Calculated properties

tetragonal Mo2InAgO8 (I-4, #82), at 5 GPa | PBE | effective mass of electrons: 0.94 m₀
trigonal GaScBN3 (P-3m1, #164) | r2SCAN | effective mass of electrons: 0.92 m₀